According to revPBE, a substitutional titanium impurity at the niobium site (Ti_Nb) (site 2 of 3) in ordered Ta₀.₅Nb₀.₅C (space group P1, no. 1) (1 out of 6) has a DOS within ~0.4 eV of EF of 0.330 states/eV per atom. According to PBE, a substitutional nitrogen impurity at the oxygen site (N_O) (site 1 of 8) in MoCr₃O₈ (space group Pm, no. 6) (12.5% N substitution) has a DOS within ~0.4 eV of EF of 0.338 states/eV per atom, a spin polarization P close to the Fermi level of 60.61 %, a total spin moment ms of the cell of 6.647 Bohr magnetons and a maximum spin magnetic moment on a single atom of 2.023 Bohr magnetons. At the LDA level, a substitutional phosphorus impurity at the silicon site (P_Si) in Ge₂SiC (space group R3m, no. 160) (1 out of 7) shows a DOS within ~0.4 eV of EF of 0.170 states/eV per atom. At the optB88-vdW level, Ge₅C₃ (space group Cm, no. 8) shows a DOS within ~0.4 eV of EF of 0.130 states/eV per atom. According to r2SCAN, Ni₃Al₅ (space group P4/mmm, no. 123) has a DOS within ~0.4 eV of EF of 0.270 states/eV per atom. At the PBE level, TaSnS₂ (space group P6₃/mmc, no. 194) shows a DOS within ~0.4 eV of EF of 0.307 states/eV per atom. At the r2SCAN level, a substitutional zirconium impurity at the scandium site (Zr_Sc) in ScNb₃Re₂ (space group Cm, no. 8) (1 out of 6) shows a DOS within ~0.4 eV of EF of 0.513 states/eV per atom. At the PW91 level, Ni₆TlAlN₂ (space group P4/mmm, no. 123) shows a DOS within ~0.4 eV of EF of 0.551 states/eV per atom.